Simulation summary

## Ag2PdCl4 [Cmce, orthorhombic]
HSE06 results
calculated least direct gap: 2.66 eV
density: 4.46 g/cm³
energy above competing phases: -1 meV/atom

## VSiO4 [I4_1/amd, tetragonal]
r2SCAN results
density: 4.15 g/cm³
energy above competing phases: 239 meV/atom
cohesive energy: 6.03 eV/atom

## MnF4 [Fdd2, orthorhombic]
r2SCAN+rVV10 results
volume: 12.3 Å³ per atom

## moganite (SiO2) [C2/c]
evGW0 results
calculated band gap: 9.85 eV
expt.: SiO2 (hexagonal, P3121): band gap = 8.9 eV (direct)